PBEsol on r2SCAN+rVV10 geometries predicts that an isolated slab with 6 metal-atom layers built from bulk P21/c HfO₂ in the (1̄11) orientation (bare, doped with 2 N for O and 1 O vacancy per 44 Å² cell, dopants in the second cation layer) (remark: not checked against measurements; includes a move of the O vacancy to the surface) has a dopant solution energy referenced to NH₃ (taken up) and H₂O (released) of 2.592 eV per N and a doping-induced change in the vacuum level difference (dopant-side surface minus opposite surface) of -0.50 eV. RPBE//r2SCAN+rVV10 predicts that the reaction Ca* + 2 F* + 2 SiI4(g) → Ca vacancy + CaI2(g) + 2 SiFI3(g) at a top Ca atom (originally bonded to 7 F) on CaF2(111) (1.52 nm² cell) (remark: r2SCAN+rVV10 missed its lab check on which materials etch) has an energy of the overall reaction per atom removed of 3.34 eV. r2SCAN+rVV10 on rev-vdW-DF2 geometries gives an ordered monolayer of the amine C10H6F17N (R-NH2 → RNH2*, R = 1H,1H,2H,2H-perfluorodecyl) on pristine (111) facet of Rh (3.22 molecules per nm², 2 per cell) (remark: this kind of calculation missed its lab check; such changes were mostly too negative) a work function change upon coating of -1.06 eV. LAK on r2SCAN geometries gives an O atom (bonded to 2 Ga and 1 Zn; 3.23 Å from the defect) at interstitial H (charge -1; as a hydroxyl; nearest metals Zn at 2.2 Å, Zn at 2.4 Å, Ga at 2.5 Å, Ga at 3.0 Å and Ga at 3.0 Å) in a-GaZnO (Ga:Zn = 1:1) (remark: such values missed their lab check; a learned potential made the glass; metals trap two of the electrons; includes a lasting rearrangement of the glass) a ¹⁷O C_Q of 4.41 MHz.